Within r2SCAN ΔSCF, a Ga atom (neighbours O at 1.79, 1.83 and 1.88 Å; H at 1.64 Å; nearest metal Ga at 2.94 Å; 1.64 Å from the defect) at an O vacancy holding one H (charge -1; as H on metal; the missing O was bonded to 1 In, 2 Ga and 1 Zn; nearest metals Zn at 1.8 Å, Ga at 2.2 Å, Ga at 2.4 Å, In at 2.5 Å and Ga at 2.9 Å) in amorphous InGaZnO4 (remark: not checked against measurements; a learned potential made the glass; it may ionize in a larger cell; metals trap two of the electrons, and in HSE06 such forms are almost never as stable as charge +1; includes a lasting rearrangement of the glass; without the cell's charged background, about 0.2 eV higher per unit of positive charge) is found to have a Ga 2p binding energy relative to the average for gallium in the defect-free film of -0.01 eV.

A substitutional O impurity at the N site (O_{N}) in alpha-gallium mononitride (charge +1, atom: Ga with 3 N at 1.92 Å and 1 O at 2.03 Å, 2.0 Å from the defect) was studied in HSE06 ΔSCF on r2SCAN geometries (remark: such values missed their lab check, which had only other elements), where its binding-energy shift of the Ga 2p photoemission peak from its position in the defect-free material equals 0.93 eV.

A Ga atom (neighbours O at 1.84, 1.87 and 1.88 Å; H at 1.52 Å; nearest metal Zn at 2.94 Å; 1.52 Å from the defect) at an O vacancy holding one H (charge -1; as H on metal; the missing O was bonded to 3 Ga; nearest metals Ga at 1.5 Å, Ga at 1.7 Å, Ga at 2.1 Å, Ga at 3.2 Å and Ga at 3.4 Å) in non-crystalline Ga-Zn oxide of metal composition Ga:Zn = 5:1 was studied in LAK ΔSCF on r2SCAN geometries (remark: not checked against measurements; a learned potential made the glass; metals trap two of the electrons, and in HSE06 such forms are almost never as stable as charge +1; without the cell's charged background, about 0.2 eV higher per unit of positive charge), where its Ga 2p binding energy relative to the average for gallium in the defect-free film equals -0.65 eV.

A Ga atom (neighbours O at 1.82, 1.85, 1.90 and 2.31 Å; H at 1.69 Å; nearest metal Ga at 2.95 Å; 1.69 Å from the defect) at an O vacancy holding one H (charge +1; as H on metal; the missing O was bonded to 3 In and 1 Ga; nearest metals Ga at 1.8 Å, In at 2.3 Å, In at 2.4 Å, Ga at 3.2 Å and In at 3.3 Å) in non-crystalline In-Ga oxide of metal composition In:Ga = 1:1 was studied in LAK ΔSCF on r2SCAN geometries (remark: not checked against measurements; a learned potential made the glass; without the cell's charged background, about 0.2 eV higher per unit of positive charge), where its Ga 2p binding energy relative to the average for gallium in the defect-free film equals 0.11 eV.

A Ga atom (with a share of the trapped electrons; neighbours O at 1.88, 1.94 and 1.95 Å; nearest metal Ga at 2.43 Å; 3.97 Å from the defect) at interstitial H (charge -1; as a hydroxyl; nearest metals Ga at 2.4 Å, Ga at 2.4 Å, Ga at 2.5 Å, Ga at 2.8 Å and Ga at 3.2 Å) in Ga2O3 with an amorphous structure was studied in HSE06 ΔSCF on r2SCAN geometries (remark: not checked against measurements; a learned potential made the glass; metals trap two of the electrons, and in HSE06 such forms are almost never as stable as charge +1; includes a lasting rearrangement of the glass; without the cell's charged background, about 0.2 eV higher per unit of positive charge), where its Ga 2p binding energy relative to the average for gallium in the defect-free film equals -0.92 eV.

The vacancy-H pair (V_{As}–H_{i}) in zinc-blende gallium monoarsenide (F-43m) (charge 0, atom: Ga with 3 As at 2.40 to 2.41 Å, 2.9 Å from the defect) was studied in PBEsol ΔSCF on r2SCAN geometries (remark: such values missed their lab check, which had only other elements; one k-point can split like atoms by about 0.3 eV), where its binding-energy shift of the Ga 2p photoemission peak from its position in the defect-free material equals 0.36 eV.

Within HSE06 ΔSCF on r2SCAN geometries, a Ga atom (neighbours O at 1.85, 1.86 and 1.87 Å; H at 1.67 Å; nearest metal Zn at 3.08 Å; 1.67 Å from the defect) at an O vacancy holding one H (charge -1; as H on metal; the missing O was bonded to 2 Ga and 1 Zn; nearest metals Zn at 1.7 Å, Ga at 1.8 Å, Ga at 2.6 Å, Zn at 2.9 Å and In at 3.2 Å) in amorphous multicomponent oxide with In, Ga and Zn cations in a mole ratio of 2:1:2 (remark: not checked against measurements; a learned potential made the glass; it may ionize in a larger cell; metals trap two of the electrons, and in HSE06 such forms are almost never as stable as charge +1; includes a lasting rearrangement of the glass; without the cell's charged background, about 0.2 eV higher per unit of positive charge) is found to have a Ga 2p binding energy relative to the average for gallium in the defect-free film of 0.20 eV.

Within r2SCAN ΔSCF, the nearest metal to an H on metal at an O vacancy holding one H (charge -1; with two electrons trapped on metals) in amorphous multicomponent oxide with In, Ga and Zn cations in a mole ratio of 1:3:2 (remark: not checked against measurements; a learned potential made the glass; without the cell's charged background, about 0.2 eV higher per unit of positive charge; some sites may ionize in a larger cell; some sites include a lasting rearrangement of the glass; most sites are probably less stable than at charge +1) is found to have an average Ga 2p chemical shift at 10 gallium sites from the mean gallium binding energy in the defect-free film of -0.15 eV, a lowest Ga 2p chemical shift from the mean gallium binding energy in the defect-free film (10 sites where the atom is gallium) of -0.46 eV, a highest Ga 2p core-level shift among 10 Ga sites, relative to the mean Ga 2p binding energy of the defect-free film of 0.11 eV, a ΔEB(Ga 2p) averaged over the 7 sites with a first coordination shell of 3 O and 1 H, measured from the mean Ga value in the film without defects of -0.21 eV and a ΔEB(Ga 2p) averaged over the 3 sites with a first coordination shell of 4 O and 1 H, measured from the mean Ga value in the film without defects of -0.03 eV.